| Crystal | System | Functional | Remark | Result |
|---|---|---|---|---|
| aqueous cleavage of the Hf-O bond of Hf(OH)3-OTi(OH)3 (a cluster model of doped or mixed HfO2) by HF2⁻ | 3 additional explicit waters, etchant concentration 1 mol/L, via initial coordination of the entering group to the metal | ωB97M-V/SMD//B3LYP-D4 | this method missed its lab check; includes the metal's uptake of water; the metal may hold too few waters; forms with a further bridge, which can be much lower, were left out | electronic energy of the reactant complex relative to the isolated reactants -100.3 kJ/mol; electronic energy of the first intermediate (bond intact, new non-water ligand on the metal) relative to the separated reactants -179.3 kJ/mol; ΔE_el(TS2, Hf–F formation) vs. separated reactants -138.5 kJ/mol; electronic energy of the second intermediate (bond intact, new non-water ligand on the metal) relative to separated reactants -214.2 kJ/mol; electronic energy change from the separate reactants to transition state 3 (3 hydrogen transfers) -139.9 kJ/mol; electronic energy of the third intermediate relative to the separated reactants (with the bond whole and a new group other than water on the metal) -198.3 kJ/mol |
| a-MoO3 surface (4.1 OH nm⁻²) representing the native oxide of molybdenum | reaction O-H* + Mo(NtBu)2(NMe2)2 → O-Mo(NtBu)(NHtBu)(NMe2)2* (Mo(NtBu)2(NMe2)2 = bis(tert-butylimido)bis(dimethylamido)molybdenum), surface cell area 1.46 nm², p = 10 Pa | transition-state theory on HSE06-D3(BJ)//r2SCAN+rVV10 | r2SCAN+rVV10 missed its lab check on sticking probabilities; a lower path may exist; an electron probably moves on adsorption; one patch of a glass that a learned potential made; the adsorbed molecule is an ion; with estimated vibrations | log10 of the forward rate constant from the adsorbed state (s⁻¹) at 250 °C 4.3 |
| amorphous In2O3 | O atom (bonded to 4 In at 2.10 to 2.42 Å), defect-free, quenched sample 4 | HSE06 on r2SCAN geometries | such values missed their lab check; a learned potential made the glass | ¹⁷O NMR quadrupolar coupling parameter C_Q 4.09 MHz |
| initially bare monoclinic ZrO2(-111), after adsorbing 10.5 HBr per nm² | removal of one surface atom as H2O(g), 1.33 nm² cell | rev-vdW-DF2//r2SCAN+rVV10 | not checked against measurements; a rebuilt layer, which a real surface needn't reach; an upper bound | energy of removal at the most favourable site found, using surface ligands where any are needed 0.75 eV |
| gas-phase reaction WO2I2 → WOI2 + O | - | ωB97M-V//PBE0-D3(BJ) | not checked against measurements; unsure, as CCSD(T) disagrees | enthalpy of reaction at 298 K 645.6 kJ/mol |
| amorphous In-Ga-Zn oxide (In:Ga:Zn = 10:1:1) | O atom (neighbours Zn at 1.98 Å (which has 5 O), In at 2.19 Å (5 O), In at 2.24 Å (6 O), In at 2.37 Å (6 O); 2.38 Å from the defect) at an O vacancy (charge +2; the missing O was bonded to 2 In and 1 Zn; nearest metals In at 2.1 Å, Zn at 2.2 Å, In at 2.6 Å, In at 3.3 Å and In at 3.4 Å), 1 eV broadening, energy scale calibrated to ZnO's measured peak | r2SCAN with a full core hole | such values missed their lab check; a learned potential made the glass | oxygen K-edge XAS onset (0.25 Mb cross-section threshold) 531.13 eV; O K-edge absorption centroid position in the 528–548 eV window 537.93 eV; O K-edge XAS peak position (1st of 3 peaks) 533.7 eV; O K-edge absorption peak energy (2nd of 3 peaks) 537.0 eV; E_peak (O K-edge absorption, peak 3 of 3) 541.1 eV |
| isolated neutral Kr–Au atom pair | lowest-lying state found, rV(r)/(Z_1Z_2) in atomic units | scalar-relativistic r2SCAN | not checked against measurements | screening function at an interatomic distance of 1.4 Å 0.00141; screening function at an interatomic distance of 1.5 Å 0.000987; screening function at an interatomic distance of 1.6 Å 0.000685; screening function at an interatomic distance of 1.8 Å 0.000321; screening function at an interatomic distance of 2 Å 0.000144; screening function at an interatomic distance of 2.2 Å 6.13e-05 |
| molecular O2 at an interstitial site in a-Ga-Zn-O (Ga:Zn atomic ratio 1:5) | for E_F at the CB minimum and a reservoir of O2 gas, at the edge of a void where it settles at charge 0 as triplet O2, one O having zero metal coordination and its partner attached to Zn at 2.46 Å | DD-PBE0 | a learned potential made the glass; not checked against measurements, and a related check on crystals missed; without dispersion; one site in one model; includes a lasting rearrangement of the glass | formation energy in charge state -1 -0.74 eV; formation energy in charge state -2 -1.62 eV |